1. sinoite (Si₂N₂O), vacancy-Al pair (V_{O}–Al_{Si}): r2SCAN binding energy (positive if they attract) (Al_Si(-1) + v_O(+2) → Al_Si–v_O(+1)) 1.90 eV, binding energy (positive if they attract) (Al_Si(-1) + v_O(0) → Al_Si–v_O(-1)) 0.32 eV
2. double perovskite La₂MgTiO₆, vacancy on the O sublattice, Wyckoff position 4e (0.33, 0.22, 0.04), at the chemical potential limit most favorable to the defect: r2SCAN with HSE06 band edges (remark: further charges may be stable) formation energy with Fermi level in mid gap -1.45 eV